Calculated properties

a-SiO2, surface OH number density = 4.1 per nm², etch step (*O)3Si(OH) + HCl(g) → (*O)3SiCl + H2O(g) (HCl replacing OH), starting geometry around one Si atom: Si-O bonds of 1.59, 1.61, 1.64 and 1.65 Å, in a cell of 1.45 nm²
functional: rev-vdW-DF2//r2SCAN+rVV10
remark: r2SCAN+rVV10 missed its lab check on barriers; a lower path may exist; one patch of a glass that a learned potential made; one site of one small amorphous model; the surface is metastable, as it has a lower form
activation energy E_a, referenced to the adsorbed state: 1.38 eV
energy of the TS referenced to the separated reactants: 0.90 eV
E_a,rev (from the adsorbed products): 0.59 eV